{"compound": "Ge1 P3 Te4 Y8", "space_group": "R-3m", "method": "r2SCAN+rVV10", "Drude plasma energy ħΩ_p [eV]": 3.65, "root mean square (RMS) electron velocity on the Fermi surface [×10⁵ m/s]": 6.44, "ρλ [×10⁻¹⁶ Ω m²]": 24.4, "min. plasma freq. [eV]": 2.60, "largest principal value of ωp [eV]": 4.08, "ρ × λ (best axis) [×10⁻¹⁶ Ω m²]": 19.8}
{"compound": "La10In3Sn3", "space_group": "P-62m", "method": "DFT-r2SCAN", "Drude plasma energy ħΩ_p [eV]": 1.37, "root mean square (RMS) electron velocity on the Fermi surface [×10⁵ m/s]": 2.01, "ρλ [×10⁻¹⁶ Ω m²]": 56.6, "min. plasma freq. [eV]": 1.07, "largest principal value of ωp [eV]": 1.84, "ρ × λ (best axis) [×10⁻¹⁶ Ω m²]": 34.0}
{"compound": "TaNb2In intermetallic", "space_group": "Cmmm", "method": "DFT-r2SCAN", "Drude plasma energy ħΩ_p [eV]": 5.43, "root mean square (RMS) electron velocity on the Fermi surface [×10⁵ m/s]": 5.10, "ρλ [×10⁻¹⁶ Ω m²]": 9.12, "min. plasma freq. [eV]": 4.22, "largest principal value of ωp [eV]": 6.12, "ρ × λ (best axis) [×10⁻¹⁶ Ω m²]": 6.91}
{"compound": "AgIr2S4 (silver iridium sulfide)", "space_group": "Fd-3m", "method": "DFT-r2SCAN", "Drude plasma energy ħΩ_p [eV]": 2.09, "root mean square (RMS) electron velocity on the Fermi surface [×10⁵ m/s]": 2.03, "ρλ [×10⁻¹⁶ Ω m²]": 24.2}
{"compound": "Er2Ni2Pb", "space_group": "Cmmm", "method": "DFT-r2SCAN", "Drude plasma energy ħΩ_p [eV]": 4.74, "root mean square (RMS) electron velocity on the Fermi surface [×10⁵ m/s]": 5.52, "ρλ [×10⁻¹⁶ Ω m²]": 13.3, "min. plasma freq. [eV]": 2.65, "largest principal value of ωp [eV]": 5.66, "ρ × λ (best axis) [×10⁻¹⁶ Ω m²]": 10.4}
{"compound": "La3CuAl3 intermetallic", "space_group": "C2/m", "method": "DFT-r2SCAN", "Drude plasma energy ħΩ_p [eV]": 2.44, "root mean square (RMS) electron velocity on the Fermi surface [×10⁵ m/s]": 2.91, "ρλ [×10⁻¹⁶ Ω m²]": 26.3, "min. plasma freq. [eV]": 2.10, "largest principal value of ωp [eV]": 2.76, "ρ × λ (best axis) [×10⁻¹⁶ Ω m²]": 22.9}
{"compound": "RbHg2F8 (rubidium mercury fluoride)", "space_group": "P-1", "method": "DFT-r2SCAN", "Drude plasma energy ħΩ_p [eV]": 1.26, "root mean square (RMS) electron velocity on the Fermi surface [×10⁵ m/s]": 1.64, "ρλ [×10⁻¹⁶ Ω m²]": 52.4, "min. plasma freq. [eV]": 0.07, "largest principal value of ωp [eV]": 2.18, "ρ × λ (best axis) [×10⁻¹⁶ Ω m²]": 17.6}
{"compound": "In5Ga6", "space_group": "C2/m", "method": "DFT-r2SCAN", "Drude plasma energy ħΩ_p [eV]": 6.56, "root mean square (RMS) electron velocity on the Fermi surface [×10⁵ m/s]": 9.67, "ρλ [×10⁻¹⁶ Ω m²]": 11.9, "min. plasma freq. [eV]": 6.01, "largest principal value of ωp [eV]": 7.49, "ρ × λ (best axis) [×10⁻¹⁶ Ω m²]": 9.74}